Formula  System  Functional  Remark  Total electron-impact ionization cross section at 10 eV [Å²]  Total electron-impact ionization cross section at 12 eV [Å²]  Total electron-impact ionization cross section at 15 eV [Å²]  Total electron-impact ionization cross section at 20 eV [Å²]  Total electron-impact ionization cross section at 30 eV [Å²]  Total electron-impact ionization cross section at 50 eV [Å²]
gaseous MnEt(CO)5  name: pentacarbonyl(ethyl)manganese  binary-encounter-Bethe (BEB) theory on Hartree-Fock orbitals with an ωB97M-V threshold  not checked against measurements; its ionization threshold is unsure  0.357  0.984  2.14  5.18  11.9  18.6
gaseous MgCp(CF3)  name: (cyclopentadienyl)(trifluoromethyl)magnesium  binary-encounter-Bethe (BEB) theory on G0W0 levels//ωB97X-D3(BJ)  not checked against measurements  0.160  0.919  2.33  5.93  11.9  17.1